Simulation summary

| compound | space group | functional | result | lab value |
|---|---|---|---|---|
| cadmium manganese iodide CdMn₃I₈ | R3̄m | HSE06 | sizes of the largest moments within atomic spheres (Mn) 4.63 μB | - |
| potassium thallium magnesium bromide KTlMgBr₆ | P3̄1c | r2SCAN+rVV10 | field gradient Vzz (K) -0.54 ×10²¹ V/m²; field gradient's asymmetry (K) 0.00; quadrupole coupling size (K) 0.783 MHz; highest NQR line (K) 0.392 MHz; field gradient Vzz (Tl) 0.26 ×10²¹ V/m²; field gradient's asymmetry (Tl) 0.00 | - |
| LaAu2Bi | Fm-3m | r2SCAN+rVV10 | formation energy -0.70 eV/atom | - |
| barium metasilicate | C2/c | r2SCAN shifted to the HSE06 gap | refractive index at long wavelengths 1.63; electronic permittivity 2.66; refractive index at 589 nm 1.65; birefringence at long wavelengths 0.020; birefringence at 589 nm 0.020; Abbe number 64 | BaSiO3 (P212121): refractive index = 1.67 |